a single Co adatom at a B step (with a triangular microfacet) of Ir(111) by r2SCAN+rVV10 => nearest-neighbour distance to Ir at the foot of the step 2.45 Å, qB at the foot of the step 0.52 e, absolute value of the Hirshfeld magnetic moment at the step's foot 2.25 μ_B